Compound	Case	Method	Remark	Result
amorphous In-Ga-Zn oxide (In:Ga:Zn = 4:2:3)	O atom (bonded to 1 In and 2 Ga; 3.06 Å from the defect) at an O vacancy holding one H (charge +1; as H on metal; the missing O was bonded to 2 In and 1 Zn; nearest metals In at 2.0 Å, Zn at 2.1 Å, In at 2.1 Å, Ga at 3.5 Å and In at 3.5 Å)	DFT (r2SCAN)	such values missed their lab check; a learned potential made the glass	¹⁷O C_Q 5.50 MHz; ηQ 0.10
amorphous InGaZnO4 of low density (5.24 g/cm³)	O atom (bonded to 1 In, 1 Ga and 2 Zn at 1.96 to 2.17 Å), defect-free, quenched sample 7	r²SCAN with semicore states	such values missed their lab check; a learned potential made the glass	¹⁷O C_Q -1.43 MHz
amorphous ternary oxide containing indium and gallium in a mole ratio of 3 to 1	O atom (of a hydroxyl; neighbours In at 2.17 Å (which has 6 O), Ga at 2.17 Å (6 O), In at 2.34 Å (5 O); H at 0.979 Å; 0.98 Å from the defect) at an O vacancy holding two H (charge +2; as one H on metal and a hydroxyl; the missing O was bonded to 3 In; nearest metals In at 1.8 Å, In at 2.2 Å, In at 2.3 Å, In at 3.7 Å and In at 3.7 Å)	DFT (r2SCAN)	such values missed their lab check; a learned potential made the glass	¹⁷O C_Q -5.20 MHz; ηQ 0.14
amorphous ternary oxide containing indium and gallium in a mole ratio of 2 to 1	O atom (bonded to 3 In and 1 Ga; 3.28 Å from the defect) at an O vacancy holding one H (charge -1; as H on metal; the missing O was bonded to 2 In and 1 Ga; nearest metals In at 1.4 Å, In at 1.9 Å, Ga at 2.2 Å, In at 3.4 Å and In at 3.4 Å)	HSE06 on r²SCAN geometries	such values missed their lab check; a learned potential made the glass; metals trap two of the electrons, and in HSE06 such forms are almost never as stable as charge +1	¹⁷O C_Q 2.63 MHz
amorphous multicomponent oxide with In, Ga and Zn cations in a mole ratio of 2:1:1	O atom (bonded to 2 In and 1 Ga; 2.98 Å from the defect) at an O vacancy holding one H (charge -1; as H on metal; the missing O was bonded to 3 In and 1 Zn; nearest metals Zn at 1.8 Å, In at 2.2 Å, In at 2.7 Å, In at 2.8 Å and In at 3.4 Å)	DFT (r2SCAN)	such values missed their lab check; a learned potential made the glass; it may ionize in a larger cell; metals trap two of the electrons, and in HSE06 such forms are almost never as stable as charge +1	¹⁷O C_Q 4.87 MHz; ηQ 0.09
amorphous multicomponent oxide with In, Ga and Zn cations in a mole ratio of 2:1:3	O atom (bonded to 2 In and 1 Ga at 1.85 to 2.34 Å), defect-free, quenched sample 1	HSE06 on r²SCAN geometries	such values missed their lab check; a learned potential made the glass	¹⁷O C_Q -5.26 MHz
amorphous multicomponent oxide with In, Ga and Zn cations in a mole ratio of 3:1:2	O atom (bonded to 1 In, 1 Ga and 2 Zn; 2.90 Å from the defect) at an O vacancy holding one H (charge +1; as H on metal; the missing O was bonded to 2 In and 1 Ga; nearest metals Ga at 1.8 Å, In at 2.2 Å, In at 2.4 Å, Ga at 3.4 Å and Zn at 3.5 Å)	HSE06 on r²SCAN geometries	such values missed their lab check; a learned potential made the glass	¹⁷O C_Q -2.91 MHz
amorphous multicomponent oxide with In, Ga and Zn cations in a mole ratio of 1:3:6	O atom (bonded to 1 Ga and 2 Zn; 3.12 Å from the defect) at an O vacancy holding one H (charge -1; as H on metal; the missing O was bonded to 1 Ga and 3 Zn; nearest metals Zn at 1.4 Å, Zn at 1.4 Å, Zn at 1.6 Å, Zn at 3.4 Å and Zn at 3.4 Å)	DFT (r2SCAN)	such values missed their lab check; a learned potential made the glass; metals trap two of the electrons, and in HSE06 such forms are almost never as stable as charge +1	¹⁷O C_Q 4.84 MHz; ηQ 0.47
amorphous multicomponent oxide with In, Ga and Zn cations in a mole ratio of 2:2:1	O atom (bonded to 1 In, 2 Ga and 1 Zn at 1.87 to 2.23 Å), defect-free, quenched sample 4	LAK on r²SCAN geometries	such values missed their lab check; a learned potential made the glass	¹⁷O C_Q 3.17 MHz
amorphous ternary oxide containing gallium and zinc in a mole ratio of 2 to 1	O atom (bonded to 2 Ga and 1 Zn; 3.88 Å from the defect) at interstitial H (charge +1; as a hydroxyl; nearest metals Zn at 2.2 Å, Zn at 2.4 Å, Zn at 2.5 Å, Ga at 2.7 Å and Zn at 2.9 Å)	HSE06 on r²SCAN geometries	such values missed their lab check; a learned potential made the glass	¹⁷O C_Q 4.53 MHz
amorphous multicomponent oxide with In, Ga and Zn cations in a mole ratio of 5:1:6	O atom (bonded to 4 Zn; 3.05 Å from the defect) at an O vacancy holding one H (charge -1; as H on metal; the missing O was bonded to 2 In and 2 Zn; nearest metals Zn at 1.9 Å, In at 2.1 Å, In at 2.1 Å, Zn at 2.5 Å and In at 3.2 Å)	HSE06 on r²SCAN geometries	such values missed their lab check; a learned potential made the glass; it may ionize in a larger cell; metals trap two of the electrons, and in HSE06 such forms are almost never as stable as charge +1	¹⁷O C_Q -1.52 MHz
amorphous In-Zn oxide (In:Zn = 1:1)	O atom (bonded to 2 In and 2 Zn; 3.38 Å from the defect) at an O vacancy holding one H (charge +1; as H on metal; the missing O was bonded to 1 In and 3 Zn; nearest metals Zn at 1.9 Å, Zn at 2.0 Å, Zn at 2.2 Å, In at 2.4 Å and Zn at 3.0 Å)	LAK on r²SCAN geometries	such values missed their lab check; a learned potential made the glass	¹⁷O C_Q 2.98 MHz